DFT results

Calculations on a neutral C monovacancy in C1 Co2 Cr1 Ga1 (P4/mmm) (30-atom cell, from the pure elements) with PBEsol yield an E_f of 0.61 eV.

With r²SCAN, we obtain for a neutral In monovacancy (4-fold site) in Ga4 In7 Sr3 (P-1) (28-atom cell) a largest displacement of a host atom of 0.258 angstrom.

Calculations on Ca1 Ni1 Ru1 Si2 (I-4m2) with PBEsol yield a frequency of the lowest Γ-point optical mode (negative values denote imaginary frequencies) of 194.2 cm^-1.

Calculations on I at the Te position in WC-type ZrTe (1 in 18) with PET-MAD-S 1.6 (machine-learned potential) yield a substitutional energy of 1.48 eV.

With BEEF-vdW, we obtain for S substituting for O (site 3 of 3) in La3BiO3 (C2/m) (16.7% S) a calculated maximum bandgap in the neighbourhood of the Fermi energy of 0.364 eV and a calculated electronic gap between occupied and empty levels of 0.364 eV.

With r²SCAN, we obtain for the (010) surface plane of Cd1 Hg2 Se1 Te2 (Cmc2_1) (11.7 Å film) an ionisation energy of 5.35 eV.

With r²SCAN, we obtain for the (010) surface plane of Li2 O3 Pb1 (C2/c) (9.3 Å film) a conduction band minimum below the vacuum level of 4.04 eV.

With r²SCAN, we obtain for Ba6RhPd2Au (R3) an a-axis length of 7.932 angstrom and a c-axis lattice parameter of 21.54 angstrom.